Simulation summary

| Formula | Symmetry | Case | Theory | Remark | Result | expt. |
|---|---|---|---|---|---|---|
| MgZnO2 | Pmc21 | (010) surface, 5.6 Å film | WC | doubtful: it includes the strain energy of another functional's geometry | γ_surf 1.4 J/m2 | - |
| Cs2IrFCl5(100) | I4mm | 14.2 Å slab | HSE03 | - | largest single-site spin moment (m_max) 0.586 Bohr magnetons | - |
| ordered WS1.5Te0.5 | C2/m | freestanding sheet, 3 ML | PET-MAD-S 1.6+D3(BJ) (machine-learned potential) | - | cleavage energy 0.5 J/m2 | - |
| Cu9SbAs2S12 | I-42m | Ge atom occupying an As lattice site, 1/4 substitution | r²SCAN | - | energy of substitution -1.2 eV | - |
| Ta2Mn3Si | P6_3/mmc | - | r²SCAN | - | magnetic moment 0.6 Bohr magnetons per atom | - |
| FePd4(110) | I4/m | 8.6 Å slab | PBEsol+DMFT | - | largest persistent d-electron local moment in the paramagnet 3.058 Bohr magnetons; largest instantaneous d-shell magnetic moment 3.155 Bohr magnetons | - |
| TaRuRhNi | Pmmm | Ag atom occupying a Ru lattice site, 1/8 substitution | MACE-MPA-0 (machine-learned potential) | - | energy of substitution 1.0 eV | - |
| Ca2MoO5(100) | C2 | 12.9 Å slab | PBEsol | - | γ_surf 1.0 J/m2 | - |
| Mg3Pd2Ag3 | P-62m | - | MS-B86bl | - | electronic DOS in a window of about ±0.4 eV centered on the Fermi energy 0.318 states/eV per atom | - |
| Ni3InSnSe2 | R-3m | neutral Sn on the In site, cell size N_atoms = 28 | PBEsol+DMFT | - | largest persistent d-electron local moment in the paramagnet 0.081 Bohr magnetons; largest instantaneous d-shell magnetic moment 0.980 Bohr magnetons | - |
| TaRhP(001) | Pnma | 3.6 Å slab | HISS | - | calculated bandgap energy 0.0 eV | bulk TaRhP (C37 (Co2Si type), Pnma): band gap 0 eV (a metal, no gap) |
| CsRbTlSb(100) | Imm2 | 9.2 Å slab | HISS | - | calculated min. direct gap 0.859 eV | - |